| Compound | Space group | Case | Method | Result |
|---|---|---|---|---|
| MoAl5 | #182 | neutral Al monovacancy (site 2 of 3), 48-atom cell | AM05 | density of states within about 0.4 eV of the Fermi level 0.288 states/eV per atom |
| Zr3SnSi4S2O14 | #6 | - | DFT (PBE) | mean electron mass 0.77 m_e |